Relaxed structures from a DFT study of an As vacancy near the interface of Al2O3 on As-terminated GaAs(001)

They can include metastable forms and reference structures, such as a clean host or a free molecule. Learned potentials proposed many of the starting structures, and made any amorphous part.

A periodic cell (Al112As111Ga96H8O156, charge -1), relaxed in HSE06:
483
Lattice="11.3358 11.3358 0 -11.3358 11.3358 0 -0.0883 -0.3394 31.3893" pbc="T T T"
As -1.713 3.484 0.038
As -1.714 14.823 0.041
As 1.106 6.529 0.257
As -3.827 7.342 0.323
As -7.718 14.879 0.266
As 3.603 14.883 0.269
As 1.106 17.868 0.257
As -3.808 18.674 0.312
As -10.481 11.749 0.385
As 0.851 11.764 0.384
H 0.035 5.475 0.499
H 0.036 16.811 0.492
As -1.027 10.049 0.563
As -1.024 21.369 0.556
As -6.49 10.169 0.738
As 4.846 10.165 0.742
As -4.787 11.941 0.915
As 6.549 11.936 0.917
Ga -2.779 5.303 1.391
Ga -2.769 16.638 1.405
Ga -0.185 2.542 1.639
Ga 2.697 5.293 1.698
Ga -0.192 13.895 1.651
Ga 5.358 14.031 1.748
Ga 2.688 16.635 1.704
Ga 0.025 8.083 1.799
Ga -5.968 14.035 1.757
Ga 0.025 19.409 1.808
Ga -5.469 8.199 1.9
Ga 5.881 8.188 1.885
Ga -8.593 11.03 1.889
Ga 2.738 11.039 1.884
Ga -2.78 10.968 2.088
Ga 8.56 10.95 2.081
As -4.279 15.332 3.01
As 7.051 15.328 2.994
As -1.516 6.699 3.107
As 4.221 6.756 3.058
As -1.511 18.032 3.129
As 4.202 18.099 3.073
As 1.313 3.869 3.158
As 1.422 9.503 3.247
As 1.298 15.225 3.176
As 1.425 20.829 3.25
As -7.224 12.518 3.282
As -1.427 12.531 3.313
As 4.105 12.524 3.281
As 9.92 12.507 3.301
As -4.214 9.569 3.465
As 7.128 9.55 3.458
Ga -5.698 16.684 4.525
Ga 5.631 16.681 4.508
Ga -0.091 5.311 4.556
Ga 2.85 8.093 4.629
Ga -0.018 10.994 4.637
Ga -2.953 13.945 4.619
Ga 8.383 13.923 4.578
Ga -0.096 16.657 4.607
Ga -0.014 22.308 4.646
Ga -2.803 8.064 4.719
Ga -5.746 11.077 4.693
Ga 5.584 11.056 4.666
Ga -8.634 13.887 4.699
Ga 2.692 13.9 4.694
Ga -2.807 19.389 4.74
Ga 2.823 19.42 4.662
As -1.499 3.933 6.028
As 1.359 6.698 5.987
As -7.134 9.572 6.049
As 4.196 9.582 6.046
As 7.031 12.472 6.032
As -7.123 15.295 6.01
As 4.204 15.31 6.007
As -4.315 6.692 6.05
As -1.424 9.572 6.059
As -9.977 12.396 6.087
As 1.344 12.421 6.089
As -4.317 12.509 6.084
As -1.531 15.314 6.09
As -4.324 18.035 6.076
As 1.329 18.054 6.07
As -1.417 20.89 6.078
Ga 2.771 5.326 7.444
Ga -0.009 8.139 7.441
Ga -2.874 11.021 7.447
Ga 8.456 10.999 7.442
Ga 5.605 13.881 7.441
Ga -0.091 2.485 7.46
Ga -2.89 5.31 7.492
Ga -5.701 8.163 7.459
Ga 5.615 8.174 7.479
Ga -8.544 10.977 7.492
Ga 2.783 11.001 7.483
Ga -0.099 13.85 7.469
Ga -5.724 13.943 7.532
Ga 2.783 16.675 7.479
Ga -2.927 16.688 7.593
Ga -0.091 19.463 7.563
As 4.163 6.744 8.842
As 1.363 3.881 8.859
As -1.44 6.74 8.862
As -4.275 9.579 8.868
As 1.356 9.568 8.866
As 7.061 9.587 8.87
As -7.115 12.421 8.873
As -1.491 12.438 8.908
As 9.862 12.4 8.891
As 4.211 12.452 8.857
As 7.035 15.234 8.901
As 1.342 15.257 8.887
As 4.213 18.097 8.889
As 1.379 20.885 8.906
As -4.395 15.38 9.049
As -1.615 18.173 9.051
Ga -0.035 5.31 10.291
Ga -2.852 8.15 10.289
Ga 2.788 8.176 10.27
Ga -5.682 11.016 10.29
Ga -0.056 10.97 10.287
Ga 5.64 11.021 10.254
Ga -8.565 13.791 10.298
Ga 2.793 13.842 10.295
Ga 8.444 13.804 10.328
Ga -2.95 13.851 10.31
Ga -0.079 16.715 10.283
Ga 5.642 16.685 10.303
Ga 2.802 19.496 10.334
Ga -0.051 22.295 10.307
Ga 5.526 5.565 10.559
Ga 8.209 8.232 10.655
As 4.367 9.454 11.625
As -1.499 3.941 11.712
As -4.245 6.73 11.736
As 1.418 6.683 11.701
As -1.46 9.549 11.732
As -7.102 9.608 11.704
As 1.461 12.306 11.67
As -9.966 12.363 11.698
As -7.167 15.217 11.693
As -1.453 15.233 11.703
As 4.238 15.265 11.708
As 1.39 18.04 11.731
As -4.25 12.377 11.762
As 7.091 12.363 11.755
As -1.454 20.949 11.78
Ga 6.079 7.589 12.06
Ga -0.092 2.457 13.036
Ga -0.018 13.714 13.023
Ga -0.046 8.057 13.084
Ga -5.647 8.213 13.08
Ga 2.968 10.898 13.1
Ga -5.675 13.874 13.073
Ga 5.712 13.874 13.098
Ga -0.071 19.437 13.102
Ga 2.859 5.304 13.195
Ga -8.51 11.006 13.154
Ga -2.833 10.955 13.221
Ga 2.814 16.635 13.164
Ga -2.877 5.318 13.256
Ga 8.47 10.943 13.308
Ga -2.58 16.359 13.551
As 4.563 6.822 14.222
As 1.365 3.778 14.449
As 6.944 9.378 14.441
As 1.449 9.456 14.405
As 1.391 15.076 14.444
As -7.08 12.517 14.506
As 4.318 12.465 14.479
As 4.302 18.134 14.503
As 1.378 20.83 14.483
As -4.294 9.53 14.63
As -1.335 12.368 14.557
As 9.95 12.439 14.576
As -1.412 6.727 14.668
As -4.308 15.137 14.72
As 7.056 15.203 14.697
As -1.391 18.103 14.734
Ga 3.037 8.123 15.685
Ga -0.081 5.055 15.931
Ga 0.188 10.899 15.902
Ga 5.763 11.028 15.851
Ga -5.677 11.117 15.915
Ga -0.057 16.345 15.937
Ga 2.84 19.504 15.909
Ga 0.111 22.322 15.927
Ga -8.534 13.843 16.002
Ga 2.846 13.773 15.97
Ga 5.511 16.631 16.019
Ga -5.838 16.697 15.954
Ga -2.78 8.214 16.127
Ga 8.444 8.321 16.083
Ga -2.742 13.688 16.126
Ga 8.561 13.765 16.137
As 2.038 6.107 16.87
As 1.978 17.367 17.013
As 3.751 10.145 17.101
As -1.738 10.155 17.134
As -7.645 10.195 17.163
As 9.559 10.187 17.158
As 3.733 4.386 17.39
As -9.454 11.933 17.417
As 1.937 11.875 17.38
As 3.723 15.648 17.424
As -1.18 3.611 17.543
As -4.273 6.679 17.514
As -1.196 14.921 17.531
As -4.273 18.026 17.497
As -4.28 12.316 17.572
As 7.057 12.315 17.559
H 5.922 13.36 17.733
H -5.347 13.42 17.766
H 1.719 6.571 18.27
H 1.494 17.599 18.429
Al -2.628 5.211 18.599
Al -2.636 16.554 18.582
Al -1.292 9.832 19.407
Al -1.292 21.171 19.409
Al 4.238 10.24 19.457
Al -7.097 10.25 19.503
O -1.598 6.115 19.709
Al -4.937 7.382 19.729
Al 6.395 7.379 19.714
O -1.594 17.446 19.693
O -0.435 8.327 19.963
O -6.271 8.717 20.016
O 5.061 8.712 20.002
O -0.432 19.662 19.961
O -2.917 10.126 20.121
O 8.418 10.123 20.125
O -6.03 11.614 20.094
O 5.293 11.604 20.077
O -3.146 15.671 20.149
O -3.151 4.34 20.164
O 2.227 7.466 20.245
O -8.759 10.294 20.19
O 2.578 10.286 20.166
Al 7.279 11.463 20.229
O 2.236 18.815 20.246
Al -4.055 11.459 20.261
O -8.604 13.32 20.274
O 2.728 13.313 20.266
Al 1.191 9.063 20.394
O 0.069 10.644 20.415
Al -9.851 11.897 20.405
Al 1.49 11.891 20.405
O -5.854 14.572 20.426
O 5.48 14.567 20.423
Al 1.19 20.402 20.403
O 0.068 21.98 20.426
O -6.209 6.246 20.461
O 5.127 6.245 20.46
O 0.265 1.954 20.611
O 0.363 4.628 20.633
O -3.072 12.934 20.56
O 8.266 12.933 20.561
Al -6.89 13.119 20.578
Al 4.445 13.109 20.565
O 0.266 13.284 20.603
O 0.361 15.958 20.626
Al -7.391 7.543 20.71
Al 3.942 7.542 20.7
O 2.846 4.669 20.822
Al 1.556 5.895 20.817
O -3.592 7.745 20.802
O 7.742 7.742 20.789
Al -4.083 14.4 20.809
Al 7.251 14.394 20.808
O 2.845 16.004 20.81
Al 1.554 17.233 20.791
Al 1.535 3.256 20.947
Al -1.447 4.756 20.927
Al -1.742 7.42 20.928
Al 1.535 14.59 20.938
Al -1.447 16.092 20.914
Al -1.747 18.755 20.915
Al 4.597 4.686 21.136
Al 4.595 16.016 21.13
Al -1.348 1.657 21.284
Al -1.345 12.992 21.281
Al 7.875 9.247 21.837
Al -3.457 9.242 21.855
O -1.637 3.265 22.066
O -4.123 10.919 22.108
O 7.204 10.921 22.097
O -1.638 14.6 22.059
O -1.732 20.234 22.146
O -1.59 6.052 22.183
O -1.727 8.9 22.152
O 1.066 9.046 22.169
O -1.595 17.386 22.17
O 1.061 20.378 22.177
O 1.781 11.946 22.28
O -9.556 11.953 22.284
O -6.93 13.028 22.349
O 4.406 13.021 22.34
O -7.562 7.718 22.444
O 3.772 7.716 22.435
Al -0.397 10.12 22.375
Al -0.403 21.454 22.376
O 1.335 6.363 22.528
O -1.182 11.738 22.495
O 10.151 11.738 22.499
O 1.336 17.694 22.51
O -4.321 14.241 22.586
O 7.012 14.24 22.585
O 4.846 15.847 22.849
O 1.477 3.438 22.897
O 1.479 14.769 22.886
O -6.482 15.849 22.854
Al 2.083 7.913 23.015
O -7.197 10.239 22.971
O 4.125 10.229 22.986
Al -7.929 11.725 23.023
Al 3.41 11.721 23.02
Al 2.079 19.241 23.015
O -4.649 8.53 23.172
O 6.687 8.527 23.164
Al -6.39 8.81 23.272
Al 4.947 8.804 23.265
Al -2.767 3.059 23.408
Al -5.883 13.949 23.436
Al 5.45 13.942 23.432
Al -2.762 14.395 23.407
Al 1.343 1.79 23.567
Al 1.347 13.123 23.562
Al 1.311 5.05 23.714
Al -3.815 11.561 23.737
Al 7.517 11.559 23.725
Al 1.313 16.384 23.697
Al -1.797 5.928 23.906
Al -1.796 17.265 23.892
O -0.128 10.324 24.183
O -2.69 12.882 24.22
O 8.639 12.881 24.22
O -0.135 21.658 24.185
O -2.846 4.504 24.363
O -5.311 12.271 24.36
O 6.02 12.267 24.356
O -2.841 15.841 24.361
O -2.579 7.387 24.461
Al -1.283 11.741 24.523
Al 10.047 11.741 24.522
O -8.594 12.468 24.496
O 2.744 12.468 24.492
O -2.576 18.722 24.456
O -0.03 1.79 24.613
Al 4.608 5.049 24.588
O 2.767 5.589 24.592
O -2.674 10.417 24.556
O 8.657 10.417 24.552
O -0.026 13.126 24.608
Al 4.604 16.381 24.583
O -0.234 16.695 24.642
O 2.762 16.927 24.583
O -0.236 5.359 24.659
O 2.063 8.474 24.671
O 2.062 19.809 24.67
Al -4.59 7.667 24.818
Al 6.749 7.666 24.81
O -6.401 8.244 24.942
O 4.936 8.236 24.935
O -6.365 14.653 24.949
O 4.972 14.652 24.945
O -5.05 5.934 25.014
O -5.044 17.269 25.013
Al -2.214 8.89 25.331
Al -2.213 20.227 25.324
Al 0.784 9.515 25.391
Al 0.782 20.849 25.389
Al -3.84 4.889 25.828
Al -7.85 9.006 25.799
Al 3.491 9.002 25.795
Al -3.833 16.227 25.828
O -7.085 10.599 25.95
O 4.253 10.595 25.952
Al -5.723 11.704 25.991
Al 5.615 11.701 25.988
Al -8.477 11.877 26.179
Al 2.861 11.876 26.176
O -3.753 8.518 26.263
O 7.583 8.518 26.255
O -0.603 8.753 26.285
O -0.604 20.086 26.283
Al -0.016 1.976 26.39
Al 2.742 6.028 26.378
O -9.416 10.338 26.38
O 1.918 10.342 26.381
Al -0.011 13.314 26.386
Al 2.736 17.365 26.369
O 4.16 5.036 26.478
Al -0.51 5.113 26.495
O 10.304 11.849 26.506
O -1.026 11.851 26.503
Al -0.509 16.447 26.475
O 4.15 16.367 26.471
O -2.349 5.607 26.601
O -2.339 16.945 26.6
Al -6.593 14.721 26.723
Al 4.74 14.719 26.72
O 1.708 1.858 26.821
O -6.875 12.853 26.83
O 4.461 12.851 26.828
O 1.711 13.195 26.819
O -4.353 11.395 26.927
O 6.983 11.395 26.928
O -0.711 3.457 26.969
O 1.146 5.607 26.956
O 3.174 7.681 26.958
O -0.707 14.796 26.958
O -4.772 15.173 26.957
O 6.557 15.174 26.959
O 1.139 16.948 26.95
O 3.171 19.016 26.956
Al -3.612 8.404 27.989
Al 7.723 8.402 27.981
Al -0.215 8.691 28.102
Al -0.216 20.025 28.1
Al 10.33 11.65 28.275
Al -1.002 11.654 28.272
Al -2.505 5.647 28.377
O -7.561 14.491 28.415
O 3.779 14.49 28.414
Al -2.5 16.984 28.377
O -3.903 6.742 28.498
O -3.904 18.074 28.487
Al 1.723 2.353 28.563
O -0.782 5.51 28.636
O -1.921 8.61 28.618
Al -4.395 11.467 28.639
Al 6.941 11.466 28.64
Al 1.721 13.689 28.562
O -1.923 19.942 28.613
O -0.126 1.767 28.728
O 1.043 7.621 28.669
Al 2.962 7.713 28.75
O 0.199 10.345 28.663
Al -6.886 12.735 28.736
Al 4.45 12.733 28.733
O -0.127 13.108 28.726
Al -4.523 14.91 28.73
Al 6.807 14.911 28.732
O -0.782 16.842 28.652
O 1.042 18.956 28.667
Al 2.959 19.048 28.748
O 0.198 21.678 28.661
O -2.861 4.024 28.878
Al 1.053 5.739 28.889
O -2.855 15.358 28.875
Al 1.051 17.076 28.884
O -6.194 11.098 28.995
O 5.141 11.097 28.997
O -5.098 13.267 28.98
O 6.237 13.266 28.982
Al -0.781 3.534 29.063
O 1.071 3.894 29.133
O 2.915 5.902 29.06
O 8.803 11.348 29.109
O -2.531 11.355 29.105
O -8.669 12.229 29.069
O 2.667 12.231 29.069
Al -0.78 14.877 29.068
O 1.075 15.232 29.131
O 2.913 17.238 29.057
O -4.218 9.541 29.212
O 7.115 9.535 29.208
O -6.499 7.8 29.283
O 4.839 7.798 29.287
O -8.402 9.431 29.371
O 2.935 9.432 29.375
O -5.668 16.203 29.392
O 5.663 16.204 29.395
Al 3.91 4.494 29.623
Al -9.588 10.753 29.562
Al 1.75 10.754 29.564
Al 3.904 15.829 29.623
Al -5.233 6.582 29.74
Al 6.109 6.58 29.735
Al -6.592 9.552 29.739
Al 4.747 9.551 29.742
Al -2.535 9.738 29.954
Al 8.797 9.727 29.953
H -4.491 11.768 30.849
H 6.841 11.764 30.85

A periodic cell (Al112As111Ga96H8O156, charge -2, net moment 1 μB), relaxed in HSE06:
483
Lattice="11.3358 11.3358 0 -11.3358 11.3358 0 -0.0883 -0.3394 31.3893" pbc="T T T"
As -1.715 3.487 0.045
As -1.712 14.825 0.041
As 1.105 6.529 0.258
As -3.824 7.338 0.323
As -7.722 14.88 0.264
As 3.61 14.885 0.265
As 1.109 17.87 0.255
As -3.811 18.676 0.313
As -10.483 11.751 0.385
As 0.85 11.758 0.382
H 0.032 5.476 0.497
H 0.038 16.814 0.49
As -1.028 10.042 0.559
As -1.025 21.371 0.557
As -6.494 10.166 0.742
As 4.843 10.166 0.742
As -4.79 11.938 0.916
As 6.548 11.938 0.917
Ga -2.779 5.303 1.406
Ga -2.772 16.639 1.405
Ga -0.188 2.546 1.648
Ga 2.694 5.293 1.701
Ga -0.192 13.891 1.65
Ga 2.691 16.633 1.702
Ga 0.024 8.079 1.806
Ga -5.973 14.033 1.757
Ga 5.359 14.032 1.755
Ga 0.025 19.411 1.808
Ga -5.467 8.194 1.9
Ga 5.878 8.189 1.887
Ga -8.598 11.032 1.892
Ga 2.735 11.037 1.888
Ga -2.781 10.96 2.086
Ga 8.558 10.952 2.083
As -4.283 15.33 3.006
As 7.05 15.327 3.007
As -1.515 6.698 3.122
As 4.216 6.758 3.06
As -1.511 18.033 3.125
As 4.206 18.095 3.072
As 1.311 3.872 3.166
As 1.304 15.219 3.169
As 1.418 9.502 3.251
As -7.228 12.519 3.286
As -1.426 12.522 3.307
As 4.102 12.524 3.283
As 9.917 12.509 3.306
As 1.421 20.831 3.254
As -4.213 9.561 3.466
As 7.125 9.553 3.458
Ga -5.704 16.683 4.524
Ga 5.627 16.679 4.524
Ga -0.088 5.312 4.577
Ga 2.846 8.094 4.638
Ga -0.021 10.993 4.649
Ga -2.954 13.935 4.607
Ga 8.382 13.922 4.596
Ga -0.091 16.653 4.595
Ga -2.801 8.066 4.738
Ga -5.75 11.067 4.691
Ga 5.58 11.057 4.673
Ga -8.637 13.889 4.709
Ga 2.69 13.899 4.704
Ga -2.808 19.391 4.738
Ga 2.83 19.422 4.657
Ga -0.019 22.311 4.655
As -1.498 3.931 6.046
As 1.362 6.703 6.008
As 4.186 9.588 6.048
As 7.023 12.472 6.043
As -7.128 15.303 6.019
As 4.199 15.308 6.021
As -4.317 6.694 6.063
As -7.137 9.571 6.057
As -1.422 9.575 6.079
As -9.979 12.395 6.098
As 1.343 12.418 6.096
As -4.316 12.496 6.069
As -1.519 15.295 6.064
As -4.33 18.037 6.068
As 1.342 18.048 6.05
As -1.426 20.893 6.083
Ga -0.088 2.48 7.483
Ga -2.893 5.311 7.51
Ga 2.778 5.337 7.474
Ga -5.705 8.165 7.477
Ga 0.001 8.151 7.473
Ga 5.606 8.175 7.476
Ga -8.549 10.976 7.509
Ga -2.877 11.029 7.465
Ga 2.777 11.004 7.507
Ga 8.444 10.998 7.459
Ga -0.1 13.846 7.481
Ga -5.729 13.919 7.51
Ga 5.593 13.873 7.466
Ga -2.921 16.667 7.545
Ga 2.773 16.675 7.495
Ga -0.065 19.464 7.532
As 1.368 3.884 8.879
As -1.442 6.743 8.875
As 4.142 6.796 8.869
As -4.28 9.584 8.881
As 1.368 9.57 8.902
As 7.001 9.617 8.878
As -7.113 12.42 8.882
As 4.204 12.445 8.883
As 9.856 12.391 8.908
As -1.503 12.453 8.922
As 7.028 15.233 8.913
As 1.326 15.266 8.897
As 4.204 18.098 8.902
As 1.372 20.877 8.916
As -4.361 15.332 8.994
As -1.563 18.122 8.979
Ga -0.031 5.321 10.309
Ga -2.853 8.157 10.305
Ga -5.675 11.027 10.316
Ga -0.058 10.992 10.297
Ga -8.545 13.803 10.319
Ga 2.768 13.844 10.302
Ga 8.432 13.799 10.345
Ga -0.119 16.665 10.34
Ga 5.63 16.681 10.32
Ga -0.081 22.259 10.329
Ga 5.583 5.542 10.406
Ga 8.251 8.172 10.446
Ga 2.84 8.259 10.377
Ga 5.555 10.985 10.351
Ga -2.908 13.894 10.368
Ga 2.787 19.486 10.359
As -1.499 3.939 11.715
As -4.252 6.731 11.742
As 1.423 6.698 11.707
As -7.108 9.61 11.713
As -1.462 9.56 11.74
As -9.969 12.35 11.702
As 1.382 12.386 11.69
As -7.105 15.249 11.692
As 4.223 15.262 11.719
As 1.363 18.035 11.746
As 4.414 9.429 11.808
As -4.25 12.401 11.778
As 7.074 12.36 11.763
As -1.577 15.36 11.818
As -1.516 20.872 11.784
Ga 6.662 6.908 12.311
Ga -0.096 2.447 13.039
Ga 2.929 10.949 13.013
Ga -0.111 13.808 13.029
Ga -0.043 8.068 13.093
Ga -5.655 8.212 13.092
Ga -5.633 13.912 13.138
Ga 5.697 13.869 13.114
Ga 2.869 5.306 13.179
Ga -8.511 11.005 13.177
Ga -2.832 10.973 13.232
Ga 2.791 16.628 13.178
Ga -0.109 19.394 13.161
Ga -2.881 5.316 13.257
Ga 8.434 10.915 13.301
Ga -2.979 16.791 13.431
As 4.607 6.771 14.206
As 1.373 3.77 14.438
As 1.455 9.488 14.378
As 6.961 9.321 14.452
As -7.079 12.527 14.516
As 4.292 12.455 14.472
As 1.376 15.075 14.47
As 4.292 18.128 14.508
As 1.369 20.82 14.486
As -4.298 9.535 14.633
As -1.344 12.386 14.575
As 9.942 12.412 14.561
As -1.417 6.728 14.661
As 7.056 15.2 14.696
As -4.258 15.135 14.78
As -1.37 18.061 14.809
Ga 3.056 8.126 15.613
Ga 5.746 10.999 15.821
Ga -0.076 5.059 15.912
Ga 0.188 10.902 15.893
Ga -5.686 11.111 15.93
Ga 2.821 19.481 15.924
Ga 0.106 22.31 15.934
Ga -8.538 13.847 16.017
Ga 2.851 13.77 15.975
Ga -0.072 16.334 15.973
Ga -5.846 16.627 15.966
Ga 5.511 16.624 16.017
Ga -2.783 8.212 16.123
Ga 8.559 13.748 16.126
Ga -2.831 19.643 16.095
Ga -2.757 13.694 16.151
As 2.037 6.131 16.831
As 1.989 17.336 17.043
As -1.732 10.144 17.13
As 3.744 10.127 17.094
As -7.66 10.185 17.163
As 9.548 10.217 17.173
As 3.696 4.398 17.413
As -9.462 11.928 17.424
As 1.937 11.865 17.386
As 3.747 15.632 17.436
As -1.177 3.608 17.525
As -4.273 6.676 17.511
As 7.044 12.297 17.54
As -4.278 18.021 17.495
As -4.274 12.277 17.602
As -1.199 14.899 17.576
H 5.899 13.335 17.713
H -5.345 13.373 17.827
H 1.712 6.647 18.211
H 1.542 17.581 18.472
Al -2.624 5.207 18.587
Al -2.643 16.554 18.582
Al -1.282 9.824 19.397
Al 4.243 10.23 19.444
Al -1.289 21.171 19.409
Al -7.1 10.248 19.498
O -1.598 6.111 19.703
Al -4.934 7.38 19.724
Al 6.405 7.369 19.708
O -1.594 17.446 19.692
O -0.427 8.319 19.965
O -6.268 8.716 20.015
O 5.068 8.709 20.005
O -0.429 19.662 19.963
O -2.898 10.122 20.126
O 8.419 10.118 20.129
O -6.046 11.607 20.101
O 5.294 11.597 20.071
O -3.146 4.332 20.155
O 2.233 7.46 20.241
O -8.76 10.292 20.193
O 2.587 10.277 20.167
Al -4.047 11.456 20.22
Al 7.278 11.458 20.209
O -3.156 15.681 20.164
O -8.606 13.32 20.275
O 2.732 13.313 20.262
O 2.241 18.821 20.255
Al 1.2 9.058 20.39
O 0.076 10.637 20.412
Al -9.851 11.896 20.393
Al 1.496 11.887 20.385
O -5.856 14.566 20.427
O 5.484 14.561 20.419
Al 1.193 20.401 20.406
O 0.066 21.979 20.437
O -6.204 6.243 20.461
O 5.131 6.24 20.465
O 0.264 1.952 20.608
O 0.364 4.627 20.629
O -3.068 12.933 20.557
O 8.267 12.926 20.554
Al -6.893 13.113 20.577
Al 4.448 13.103 20.556
O 0.272 13.279 20.602
O 0.363 15.956 20.627
Al -7.386 7.541 20.71
Al 3.949 7.538 20.695
O 2.846 4.666 20.829
Al 1.558 5.893 20.814
O -3.59 7.744 20.799
O 7.744 7.737 20.795
Al -4.084 14.395 20.804
Al 7.254 14.388 20.799
O 2.847 16.003 20.805
Al 1.555 17.232 20.779
Al 1.535 3.255 20.941
Al -1.446 4.752 20.917
Al -1.74 7.417 20.923
Al 1.537 14.588 20.93
Al -1.447 16.088 20.905
Al -1.746 18.752 20.914
Al 4.599 4.682 21.133
Al 4.596 16.011 21.119
Al -1.348 1.651 21.277
Al -1.343 12.99 21.271
Al -3.449 9.248 21.842
Al 7.878 9.247 21.831
O -1.637 3.26 22.06
O -4.124 10.919 22.095
O 7.201 10.92 22.093
O -1.633 14.596 22.056
O -1.73 20.233 22.149
O -1.589 6.046 22.177
O -1.722 8.894 22.153
O 1.072 9.043 22.166
O -1.589 17.382 22.168
O 1.063 20.377 22.18
O 1.785 11.94 22.271
O -9.558 11.951 22.281
O 4.411 13.013 22.333
O -7.555 7.715 22.445
O 3.776 7.712 22.432
Al -0.392 10.117 22.363
O -6.934 13.026 22.351
Al -0.401 21.454 22.37
O 1.335 6.362 22.526
O -1.178 11.735 22.488
O 10.148 11.738 22.5
O 1.341 17.691 22.503
O -4.321 14.235 22.584
O 7.014 14.236 22.579
O 4.846 15.839 22.842
O 1.474 3.436 22.895
O 1.484 14.765 22.882
O -6.481 15.844 22.854
Al 2.087 7.911 23.01
O -7.207 10.234 22.994
O 4.12 10.222 23.008
Al -7.933 11.723 23.02
Al 3.41 11.717 23.012
Al 2.084 19.237 23.009
O -4.644 8.531 23.17
O 6.69 8.527 23.166
Al -6.385 8.809 23.27
Al 4.95 8.799 23.263
Al -2.766 3.055 23.402
Al -5.884 13.948 23.432
Al 5.45 13.941 23.423
Al -2.761 14.392 23.398
Al 1.348 13.118 23.549
Al 1.341 1.788 23.561
Al 1.313 5.048 23.709
Al -3.817 11.559 23.722
Al 7.515 11.557 23.718
Al 1.315 16.381 23.687
Al -1.794 5.924 23.898
Al -1.793 17.26 23.887
O -0.129 10.319 24.175
O -2.689 12.879 24.213
O 8.637 12.88 24.219
O -0.135 21.657 24.182
O -2.843 4.5 24.359
O -5.31 12.266 24.358
O 6.021 12.264 24.354
O -2.838 15.835 24.357
O -2.576 7.381 24.459
O -2.675 10.416 24.549
Al -1.283 11.737 24.506
Al 10.045 11.739 24.512
O -8.599 12.467 24.495
O 2.745 12.467 24.485
O -2.574 18.716 24.456
O -0.033 1.789 24.607
Al 4.61 5.045 24.585
O 2.768 5.584 24.59
O 8.656 10.417 24.551
O -0.024 13.121 24.598
Al 4.606 16.378 24.574
O -0.23 16.691 24.64
O 2.765 16.922 24.577
O -0.234 5.356 24.655
O 2.064 8.467 24.669
O 2.064 19.801 24.668
Al -4.586 7.664 24.811
Al 6.753 7.661 24.807
O -6.396 8.24 24.94
O 4.938 8.229 24.934
O 4.978 14.65 24.939
O -6.361 14.65 24.949
O -5.047 5.931 25.007
O -5.041 17.264 25.011
Al -2.211 8.889 25.321
Al -2.211 20.225 25.317
Al 0.785 9.512 25.382
Al 0.784 20.845 25.381
Al -3.837 4.886 25.821
Al -7.847 9.002 25.792
Al 3.494 8.999 25.788
Al -3.83 16.221 25.822
O -7.084 10.595 25.955
O 4.255 10.591 25.957
Al -5.722 11.7 25.987
Al 5.616 11.698 25.985
Al -8.478 11.874 26.177
Al 2.861 11.873 26.169
O -3.748 8.516 26.257
O 7.587 8.516 26.253
O -0.602 8.751 26.28
O -0.603 20.084 26.279
Al -0.017 1.975 26.38
Al 2.743 6.026 26.373
O -9.418 10.335 26.375
O 1.917 10.341 26.373
Al -0.01 13.311 26.372
Al 2.739 17.363 26.361
O 4.161 5.034 26.476
Al -0.508 5.109 26.49
O -1.025 11.851 26.5
O 10.304 11.851 26.507
Al -0.505 16.443 26.472
O 4.153 16.366 26.465
O -2.347 5.602 26.598
O -2.338 16.939 26.596
Al -6.59 14.719 26.722
Al 4.743 14.718 26.714
O 1.704 1.853 26.824
O -6.875 12.85 26.828
O 4.462 12.849 26.823
O 1.71 13.191 26.816
O -4.355 11.392 26.927
O 6.982 11.393 26.927
O 1.143 16.946 26.947
O -0.708 3.454 26.967
O 1.147 5.605 26.955
O 3.174 7.679 26.955
O -0.702 14.791 26.955
O -4.77 15.171 26.956
O 6.56 15.173 26.956
O 3.174 19.013 26.952
Al -3.608 8.405 27.983
Al 7.727 8.402 27.978
Al -0.212 8.692 28.096
Al -0.214 20.027 28.094
Al -1.001 11.655 28.268
Al 10.331 11.651 28.274
Al -2.504 5.645 28.373
O -7.548 14.491 28.412
O 3.785 14.49 28.409
Al -2.498 16.981 28.372
O -3.9 6.743 28.494
O -3.899 18.075 28.486
Al 1.708 2.345 28.567
O -0.782 5.508 28.637
O -1.918 8.61 28.613
Al -4.394 11.466 28.639
Al 6.941 11.464 28.639
Al 1.716 13.684 28.559
O -0.78 16.841 28.646
O -1.919 19.944 28.611
O -0.13 1.767 28.742
O 1.044 7.62 28.665
Al 2.962 7.712 28.746
O 0.201 10.345 28.659
Al -6.885 12.735 28.733
Al 4.451 12.734 28.729
O -0.126 13.107 28.733
Al -4.522 14.909 28.728
Al 6.809 14.91 28.728
O 1.044 18.956 28.662
Al 2.962 19.047 28.744
O 0.2 21.679 28.66
O -2.859 4.022 28.878
Al 1.054 5.738 28.886
O -2.853 15.356 28.874
Al 1.054 17.075 28.879
O -6.195 11.098 28.998
O 5.142 11.097 28.997
O -5.095 13.265 28.979
O 6.239 13.265 28.978
Al -0.783 3.536 29.07
O 1.072 3.893 29.134
O 2.916 5.901 29.058
O 8.803 11.349 29.108
O -2.529 11.355 29.102
O -8.67 12.23 29.07
O 2.667 12.231 29.067
Al -0.778 14.874 29.068
O 1.077 15.231 29.127
O 2.915 17.237 29.055
O -4.215 9.54 29.208
O 7.117 9.535 29.205
O -6.497 7.8 29.283
O 4.84 7.798 29.284
O -8.402 9.43 29.37
O 2.935 9.43 29.372
O -5.664 16.204 29.392
O 5.667 16.205 29.39
Al 3.913 4.493 29.62
Al -9.587 10.752 29.564
Al 1.75 10.754 29.563
Al 3.908 15.829 29.618
Al -5.229 6.582 29.738
Al 6.112 6.582 29.734
Al -6.594 9.552 29.741
Al 4.745 9.551 29.741
Al -2.532 9.737 29.949
Al 8.799 9.728 29.952
H -4.496 11.764 30.85
H 6.838 11.768 30.85
